With RPBE//r2SCAN+rVV10, we obtain for the etch step (*O)2SiF2 + HF(g) → (*O)SiF3 + *OH (HF breaking the Si-O back bond, with a neighbouring group of the surface as the proton's relay; once the site has reacted with 1 HF) on SiO2 (amorphous, free surface OH: 1.4 nm⁻²) (at the Si that starts bonded to F at 1.58, F at 1.58, O at 1.59 and O at 1.61 Å, whose 1.61 Å bond breaks, 1.45 nm² cell) (remark: not checked against measurements; one patch of a glass that a learned potential made; one site of one small amorphous model; the surface is metastable, as it has a lower form) a reactant adsorption energy (negative if bound) of 0.05 eV.
With r2SCAN+rVV10, we obtain for the etch step (*Si)(*SiH)2Si• + CH3F(g) → (*Si)(*SiH)2SiF + CH3(g) (the dangling bond taking F from CH3F) on Si(110), with one H on each top Si atom (1.25 nm² cell) (remark: not checked against measurements) a reactant adsorption energy (negative if bound) of -0.17 eV, an E(separated products) − E(separated reactants) of -1.03 eV, a reaction energy from separated reactants to adsorbed products of -1.14 eV and an E_des of the gaseous product of 0.11 eV.
With rev-vdW-DF2//r2SCAN+rVV10, we obtain for the etch step (*Ge)3GeF + MeOH(g) → (*Ge)3Ge(OCH3) + HF(g) (MeOH replacing F) on Ge(111), with one F on each top Ge atom (1.25 nm² cell) (remark: not checked against measurements) an adsorption energy before reaction (negative if bound) of -0.59 eV, an E_rxn, isolated reactants to isolated products of -0.07 eV, a reaction energy from the separated reactants to the adsorbed products, before desorption of -0.47 eV and an energy change on desorption of the gaseous product of 0.41 eV.
With r2SCAN+rVV10, we obtain for the etch step F2(g) → F (on a further Ge) + F (on a further Si), with the surface's Ge-Si parted (the first reaction of F2 near the Si-Ge back bond of (*Ge)SiF3; once the site has reacted with 2 F2) on Si0.5Ge0.5(100)-(2×1), with one F on each dimer atom (near the site: one Ge atom starts bonded to Si at 2.36, Ge at 2.43, Ge at 2.44, Ge at 2.45 Å, 1.22 nm² cell) (remark: not checked against measurements; one random arrangement of the alloy) an adsorption energy before reaction (negative if bound) of -0.16 eV and a ΔE from the separated reactants to the product of -7.67 eV.
Calculations on the reaction N-H* + VCl4 → N-VCl3* + HCl (first ligand exchange) on NH2/NH-terminated β-Si3N4(0001) (6.0 NH2 nm⁻², 6.0 NH nm⁻²) (1.50 nm² cell) with r2SCAN+rVV10 (remark: not checked against measurements) yield an adsorption energy before reaction (negative if bound) of -1.01 eV.